Calculated properties

[DFT (r2SCAN)] CaInAsSe in R3m: atomic volume = 32 A^3/atom
[PET-OMAD-S (machine-learned potential)] In3B2N5 in C2/m (remark: without LO-TO splitting): highest-frequency Γ mode without LO–TO splitting = 935 cm^-1
[HISS] Y2TaNbSn2 in P-4m2, +4.5% shear strain between [110] and [001]: DOS within ~0.2 eV of E_F = 0.800 states/eV per atom, strain-induced change in total energy = 8.477 meV/atom, τ = 2.541 GPa
[DFT (PBEsol)] Zr2OF5 in I4/mmm: formation energy per atom = -3.5 eV/atom
[SevenNet-l3i5 (machine-learned potential)] WMoNi2 in P4/mmm: atomic volume = 13 A^3/atom
[PET-OMat-S (machine-learned potential)] Cr2Hf2C3 in R3m, -1% biaxial strain in the (10-10) plane: strain-induced change in total energy = 2.339 meV/atom, ⟨σ_∥⟩ (tension positive) = -3.366 GPa
[mTASK] LaPtSbO6 in P312 (remark: doubtful): harmonic mean of the directional hole effective masses = 2.264 m₀
[DFT (r2SCAN)] scandium aluminum nitride Sc6AlN7 in I4/mmm, at 4.5 gigapascals: cell parameter a = 3.141 Å, cell length c = 30.84 Å, crystal density = 4.309 g/cm^3, average nearest-neighbor distance = 2.155 Å, minimum distance from Sc to its nearest neighbors = 2.090 Å, maximum distance from Sc to its first-shell neighbors = 2.291 Å